DFT results

r²SCAN gives Mg$_3$Ir$_2$Ag [#123] an elastic modulus c$_{11}$ of 177 GPa, an elastic modulus c$_{12}$ of 101 GPa, an elastic modulus c$_{13}$ of 83.5 GPa, an elastic modulus c$_{33}$ of 164 GPa, an elastic modulus c$_{44}$ of 72.7 GPa and an elastic modulus c$_{66}$ of 94.3 GPa.

r²SCAN gives In$_5$Ga$_2$Sn$_2$ [#12] an elastic modulus c$_{44}$ of 5.8 GPa, an elastic modulus c$_{55}$ of 13.5 GPa, an elastic modulus c$_{66}$ of 12.8 GPa, an elastic modulus c$_{15}$ of -6.6 GPa, an elastic modulus c$_{25}$ of -8.6 GPa and an elastic modulus c$_{35}$ of -2.0 GPa.

r²SCAN gives La$_2$Cu [#139] an elastic modulus c$_{11}$ of 75.3 GPa, an elastic modulus c$_{12}$ of 26.4 GPa, an elastic modulus c$_{13}$ of 26.4 GPa, an elastic modulus c$_{33}$ of 57.8 GPa, an elastic modulus c$_{44}$ of 22.4 GPa and an elastic modulus c$_{66}$ of 15.6 GPa.

r²SCAN predicts that CrFe [Cmme] has an elastic modulus c$_{11}$ of 373 GPa, an elastic modulus c$_{12}$ of 150 GPa, an elastic modulus c$_{13}$ of 138 GPa, an elastic modulus c$_{22}$ of 364 GPa, an elastic modulus c$_{23}$ of 128 GPa and an elastic modulus c$_{33}$ of 371 GPa.

r²SCAN gives BaZn(SeO$_3$)$_2$ [#14] an elastic modulus c$_{11}$ of 75.7 GPa, an elastic modulus c$_{12}$ of 24.2 GPa, an elastic modulus c$_{13}$ of 16.8 GPa, an elastic modulus c$_{22}$ of 37.5 GPa, an elastic modulus c$_{23}$ of 20.4 GPa and an elastic modulus c$_{33}$ of 59.4 GPa.

r²SCAN+rVV10 predicts that C$_2$H$_8$Cl$_3$MnN [#14] has an elastic modulus c$_{11}$ of 18.1 GPa, an elastic modulus c$_{12}$ of 13.6 GPa, an elastic modulus c$_{13}$ of 15.6 GPa, an elastic modulus c$_{22}$ of 26.3 GPa, an elastic modulus c$_{23}$ of 13.4 GPa and an elastic modulus c$_{33}$ of 46.5 GPa.

r²SCAN predicts that Mg$_2$ZrIr$_2$ [#65] (remark: elastically unstable) has an elastic modulus c$_{44}$ of -79.5 GPa, an elastic modulus c$_{55}$ of 62.5 GPa and an elastic modulus c$_{66}$ of 52.5 GPa.

r²SCAN predicts that La$_3$Mg$_2$Ga [#65] has an elastic modulus c$_{44}$ of 36.9 GPa, an elastic modulus c$_{55}$ of 35.2 GPa and an elastic modulus c$_{66}$ of 11.5 GPa.